| Compound | Symmetry | Case | Functional | Remark | Result |
|---|---|---|---|---|---|
| SiH4 on hydroxylated β-Ga2O3(010) with 5.8 μ1-OH and 5.8 bridging OH per nm² | - | 0.73 intact molecules per nm² | RPBE-D3//r2SCAN+rVV10 | not checked against measurements | adsorption energy (negative if bound) -0.27 eV |
| amorphous 2:3:1 indium-gallium-zinc oxide | - | O atom (neighbours Ga at 1.83 Å (which has 5 O), Ga at 1.93 Å (5 O), In at 2.15 Å (5 O); 1.93 Å from the defect) at an O vacancy holding one H (charge -1; as H on metal; the missing O was bonded to 1 In and 2 Ga; nearest metals Ga at 1.6 Å, Ga at 2.2 Å, In at 2.5 Å, Ga at 2.7 Å and Ga at 3.5 Å) | HSE06 ΔSCF on r2SCAN geometries | not checked against measurements; a learned potential made the glass; it may ionize in a larger cell; metals trap two of the electrons, and in HSE06 such forms are almost never as stable as charge +1; without the cell's charged background, about 0.2 eV higher per unit of positive charge | core-level O 1s binding-energy shift (relative to its element's mean in the defect-free film) -0.72 eV |
| gas-phase reaction SiI(OMe)3 → Si(OMe)3 + I | - | - | PBE0-D3(BJ) | - | bond dissociation enthalpy at 298 K 341.1 kJ/mol; reaction entropy at 298 K and 1 bar 147 J/(mol K) |
| hexagonal gallium mononitride | - | native N interstitial (N_i), μ_tot(q = +2) = 1 μB, μ_tot(q = +1) = 2 μB | r²SCAN | one charge would lose its carrier to a band; such values missed their lab check | effective phonon energy (charge +2, along the +2/+1 configuration coordinate) 32 meV; relaxation energy (charge +1, from the geometry of charge +2) 0.86 eV; Huang Rhys factor (charge +1, from the geometry of charge +2) 20; effective phonon energy (charge +1, along the +2/+1 configuration coordinate) 39 meV; emission width at 0 K (electron capture at charge +2) 0.49 eV |
| F-covered NiAl(110) at a coverage of 1.1 F atoms/nm², starting from the clean surface | - | 0.92 nm² supercell | r2SCAN+rVV10 | - | mean Bader charge before the modification (surface Al bonded to 1 F of the added atoms) 1.51 e; mean Bader charge after the modification (surface Al bonded to 1 F of the added atoms) 1.99 e; mean length of the intact back bonds to Ni before the modification (surface Al bonded to 1 F of the added atoms) 2.508 Å; mean length of the intact back bonds to Ni after the modification (surface Al bonded to 1 F of the added atoms) 2.593 Å |
| the aqueous cleavage of the Ge-Sn bond of GeH2(OH)-SnH3 (a cluster model of GeSn) by F⁻ | - | 3 further explicit waters, etchant at 1 mol/L, direct path with no adduct | ωB97M-V/SMD//B3LYP-D4 | this method missed its lab check | Gibbs energy barrier at 25 °C (largest rise from the reactants or any minimum reached first) 129.4 kJ/mol; log10 of the Eyring rate per bond in s⁻¹ (25 °C, 1 mol/L of etchant) -9.9; log10 of the second-order Eyring rate constant per bond in L mol⁻¹ s⁻¹ (25 °C, dilute limit) -9.9 |
| the gas-phase dissociation Mo(O)Et → MoEt + O | - | - | CCSD(T)//ωB97X-D3(BJ) | not checked against measurements; some of this molecule's thresholds have a large triples correction | bond dissociation energy at 0 K 6.21 eV |
| B in place of one Ni atom 3.8 Å below the Si-terminated NiSi2(111) surface | - | - | rev-vdW-DF2 | - | height of B above the clean surface's top atoms -3.85 Å; displacement of B from the lattice site 0.04 Å; distance from B to the nearest Si 2.25 Å; Bader charge of B -0.98 e; largest displacement of a host atom 0.13 Å |
| polar o-Hf0.5Zr0.5O2 with 6.25% of the cations replaced by Ca and 3.12% of the O sites left vacant as compensation | - | cell and ions relaxed to zero stress, single Hf15Zr15Ca2O62 SQS cell | r²SCAN | - | mean static permittivity (at fixed strain) 23.4; static permittivity along the long axis a (at fixed strain) 20.5; static permittivity along b (at fixed strain) 24.1; static permittivity along the polar axis c (at fixed strain) 25.8 |
| amorphous 2:1:1 indium-gallium-zinc oxide | - | O atom (bonded to 1 In and 2 Ga; 2.74 Å from the defect) at an O vacancy holding one H (charge +1; as H on metal; the missing O was bonded to 3 In and 1 Ga; nearest metals In at 2.0 Å, Ga at 2.0 Å, In at 2.7 Å, In at 3.3 Å and Ga at 3.6 Å) | HSE06 on r2SCAN geometries | such values missed their lab check; a learned potential made the glass | quadrupole coupling C_Q of ¹⁷O 5.19 MHz |
| Cu(111) (clean surface) | - | full inhibitor layer of butylsilane (bound by SiH3(nBu) → SiC4H11* + ½ H2), surface cell area 1.48 nm², 6.1 molecules nm⁻² | r2SCAN+rVV10 | a denser layer of further products may form | diameter of the widest opening once the most weakly held molecule is removed 2.9 Å; fraction of the surface covered by the molecules' van der Waals spheres 1; diameter of the widest opening 0.0 Å; mean height of the molecules' top atoms above the surface 8.2 Å |
| Si–O bond cleavage by H3PO4 in the low-k organosilicate cluster model Si(CH3)3-OSiH3 in aqueous solution | - | 3 extra explicit H2O, [etchant] = 1 M, direct route, no adduct | ωB97M-V/SMD//B3LYP-D4 | this method missed its lab check; the change with temperature is unreliable | Gibbs energy barrier at 80 °C (largest rise from the reactants or any minimum reached first) 115.3 kJ/mol; log10 of the Eyring rate per bond in s⁻¹ (80 °C, 1 mol/L of etchant) -4.2; Gibbs energy barrier at 160 °C (largest rise from the reactants or any minimum reached first) 130.7 kJ/mol; log10 of the Eyring rate per bond in s⁻¹ (160 °C, 1 mol/L of etchant) -2.8 |
| a-AlN | - | reaction Al-N + H2O → Al-OH + H-N of one molecule with one Al-N bond, single 2.04 Å bond chosen for low ETS, 4 N around the attacked Al and 4 Al around the leaving N, whose other bonds make 87°, 114° and 116° with this one | r2SCAN+rVV10 | this method missed its lab check on reaction energies; a learned potential made the glass; other bonds change too; the search is unsure in glasses with a metal | reaction energy (from the free gas and the empty glass, negative if favourable) -1.12 eV |
| amorphous Si3N4 with surface densities of 4.3 NH2 and 4.3 NH per nm² | - | reaction Mo(NMe2)4 → MoC8H24N4* (in which the surface's N-Si bond parts; Mo(NMe2)4 = tetrakis(dimethylamido)molybdenum), surface cell area 1.16 nm² | r2SCAN+rVV10 | a structure isn't fully relaxed; one patch of a glass that a learned potential made; the slab has a lower form | Bader charge of the reacting Si atom at the transition state 3.08 e |
| Nb5Cu4Si4 | I4/m | r2SCAN-optimized geometry | HSE06 + Boltzmann transport with a constant mean free path | not checked against measurements | transverse orbital magnetoresistance Δρ/ρ (averaged over three axes, with field times mean free path at 100 T nm) 2.7 %; transverse orbital magnetoresistance Δρ/ρ (averaged over three axes, with field times mean free path at 1000 T nm) 57 %; longitudinal orbital magnetoresistance Δρ/ρ (averaged over three axes, with field times mean free path at 100 T nm) 1.5 %; longitudinal orbital magnetoresistance Δρ/ρ (averaged over three axes, with field times mean free path at 1000 T nm) 28 % |
| metal–insulator–metal stack of o-Hf0.5Zr0.5O2 with W(001) as both electrodes | - | model's only Hf atom bonded to four O and one W in the orthorhombic Hf0.5Zr0.5O2 in a stack | PBEsol on r2SCAN geometries | atoms' shifts narrowly missed their lab check; one small model of the interface; the shift's zero is unsure by a few tenths of an eV; the frozen core made Hf's shifts 21% too large in test molecules | initial-state Hf 4f binding-energy shift (relative to the mean line 3 to 5.5 Å from the metal in the orthorhombic Hf0.5Zr0.5O2) -0.25 eV |